DFT results

* InAl2P2As [#8], selenium dopant on a phosphorus site (Se_P) (site 3 of 4), 12.5% Se: PBE lattice constant a 21.20 Å, lattice constant b 4.043 Å, lattice constant c 7.091 Å, mean distance from the doped site to its 4 nearest neighbours 2.648 Å, change in volume per atom 1.628 %
* NbAsP [#12]: PBE lattice constant a 9.127 Å, lattice constant b 3.336 Å, lattice constant c 7.749 Å, density 6.356 g/cm³, mean distance to the nearest neighbour 2.565 Å, β of the conventional cell 118.3 °
* Si2CGe [P3m1], (11-20) surface, 5.2 Å film: PBEsol+D3(BJ) density of states within about 0.2 eV of the Fermi level 0.428 states/eV per atom
* delta′-niobium nitride(11-20) surface, 8.9 Å film: PBEsol density of states within about 0.2 eV of the Fermi level 0.406 states/eV per atom
* ordered Hf0.5Zr0.5C [#166], neutral carbon monovacancy (V_C) (next to 6 Zr), 32-atom cell: PBEsol mean outward shift of the defect site's first shell of neighbours 0.069 Å, largest shift of a host atom 0.070 Å
* GeTiO3, antimony dopant on a germanium site (Sb_Ge) in a sheet, 25% Sb: PBEsol net spin moment of the cell 1 μB, largest spin moment on one atom 0.259 μB
* TiPdSi2 [Pmn21], (100) surface, 5.9 Å film: LDA work function 4.78 eV
* Ge7C [#156], neutral carbon monovacancy (V_C), 32-atom cell, C-rich: r2SCAN formation energy -1.66 eV
* Sc3In2GaN6 (scandium indium gallium nitride) [#5]: PBE formation energy -0.79 eV/atom
* WRh3 [P63/mmc]: LDA density of states within about 0.2 eV of the Fermi level 0.740 states/eV per atom
* intermetallic TiMo(010) surface [#65], 13.9 Å film: EAM (force field) surface energy 1.76 J/m2
* t-hafnium oxide(100) surface, 10.7 Å film: r2SCAN ionization potential 5.97 eV
* Ge2Bi2Se5 [#164]: r2SCAN hole mass (harmonic mean over directions) 0.240 m_e
* ZrSn2S6 (zirconium tin sulfide) [#12], nanosheet, 1 layer: rev-vdW-DF2 theoretical band gap 0.85 eV
* intermetallic AgAl4(100) surface [#12], 12.3 Å film: PBEsol surface energy 1.07 J/m2
* Mg4Ca2AsN3 [#1]: optB88-vdW theoretical gap between filled and empty levels 0.300 eV
* ZrGeSi [#15]: PET-OMat-S (machine-learned potential) volume 17.6 Å³/atom
* titanium, (001) slab, about 12 Å thick, with Sb for the outermost Ti: PBEsol density of states within about 0.2 eV of the Fermi level 1.058 states/eV per atom
* Ba2PtH6 (barium platinum hydride) [#64], (110) facet, 5.4 Å film: PBEsol distance between the film's outermost nuclei 4.548 Å, shortest distance between two atoms 1.653 Å
* ordered Al0.75Ga0.25Sb [#215]: revPBE formation energy -0.19 eV/atom
* Heusler InAu2Lu, aluminum dopant on an indium site (Al_In), 25% Al: r2SCAN lattice constant a 6.826 Å, mean distance from the doped site to its 8 nearest neighbours 2.847 Å, change in volume per atom -1.911 %
* GST124 [#160], nanosheet, 1 layer: HSE06 (remark: doubtful) electron affinity 4.12 eV
* NbMnP (niobium manganese phosphide) [#62], (010) facet, 3.6 Å film: CHGNet 0.3.0 (machine-learned potential) surface energy 1.30 J/m2
* AlBNP [#187], neutral antisite boron on the aluminum sublattice (B_Al), 48-atom cell: RPBE theoretical gap between filled and empty levels 0.177 eV